Computed values

ZnHgO₂ (C2/c), (001) plane strained biaxially by -3%; optPBE-vdW; E_strained − E_unstrained: 8.349 meV/atom; ⟨σ_∥⟩ (tension positive): -2.959 GPa